gaseous Hf(NMe2)3(OAc)⁻, doublet, anion of: (acetato)tris(dimethylamido)hafnium | ωB97X-D3(BJ) (remark: the ion is at best metastable) | Hirshfeld charge on Hf: 0.74 e | Hirshfeld partial charge on each N(CH3)2 ligand: -0.32 e | Hirshfeld partial charge on the CH₃COO ligand: -0.79 e | Hirshfeld ρ<sub>s</sub>(Hf): 0.05 | Hirshfeld spin population per dimethylamido ligand: 0.01 | Hirshfeld spin population on the acetato ligand: 0.93